When Pd$_{2}$PtSn$_{2}$(100) surface (Cmc2$_{1}$) (8.6 Å thick film) is calculated with DFT (LDA), the mean density of states in a window of roughly ±0.2 eV centred on E$_{F}$ is 0.512 states/eV per atom. We ran r²SCAN+SOC on Mg$_{2}$Pd$_{5}$Al(100) surface (Pbam) (8.1 Å thick film) and found that its mean density of states in a window of roughly ±0.2 eV centred on E$_{F}$ is 0.344 states/eV per atom. When a (110) surface slab of RhPt$_{2}$Ni$_{2}$Al$_{5}$ (about 8 Å thick, orientation given in the ordered crystal's axes, with iridium in place of the outermost platinum) is calculated with DFT-PBEsol, the mean density of states in a window of roughly ±0.2 eV centred on E$_{F}$ is 0.448 states/eV per atom. When Y$_{2}$Ge$_{3}$(001) surface (Immm) (8.3 Å thick film) is calculated with optB88-vdW, the mean density of states in a window of roughly ±0.2 eV centred on E$_{F}$ is 0.583 states/eV per atom. When a (100) surface slab of TiPd (ca. 11 Å thick) is calculated with DFT-r2SCAN, the mean density of states in a window of roughly ±0.2 eV centred on E$_{F}$ is 1.209 states/eV per atom. We ran DFT-r2SCAN on Ta$_{3}$NbP$_{4}$(100) surface (Imm2) (4.9 Å thick film) and found that its mean density of states in a window of roughly ±0.2 eV centred on E$_{F}$ is 0.814 states/eV per atom. When Ag$_{7}$Al$_{3}$(110) surface (Pmm2) (9.4 Å thick film) is calculated with DFT (LDA), the mean density of states in a window of roughly ±0.2 eV centred on E$_{F}$ is 0.335 states/eV per atom. We ran DFT-PBEsol on the (11-20) surface of HfInSe2 (R3m) (5.4 Å film) and found that its mean density of states in a window of roughly ±0.2 eV centred on E$_{F}$ is 0.392 states/eV per atom.